* gallium monophosphide(001) surface [#136], 7.7 Å film: HSE12 electron affinity 3.64 eV [lab value: GaP (F-43m): electron affinity = 4 eV (300 K)]
* Ir3CoRh4Mn4Si4 [#215]: DFT-r2SCAN net moment 1.25 μB per atom
* HfZr2Ta3N6 [P3m1], Ru substituting for Ta (site 1 of 3), 1 in 12: DFT-PBEsol substitution energy 3.97 eV
* AgYS2(11-20) surface [#156], 10.0 Å film: DFT-PBEsol electron affinity 3.22 eV